We ran r²SCAN on tetragonal MgRb2H2F2 (space group I4/mmm) and found that its Mg–F nearest-neighbor distance is 2.01 angstrom, its Mg–H nearest-neighbor distance is 2.03 angstrom and its Rb–F nearest-neighbor distance is 2.86 angstrom.

When tetragonal Pt5Pd4Co (space group P4/mmm) is calculated with r²SCAN, the Co–Pt nearest-neighbor distance is 2.62 angstrom, the closest Pd–Pd contact distance is 2.74 angstrom and the closest Pt–Pt contact distance is 2.74 angstrom.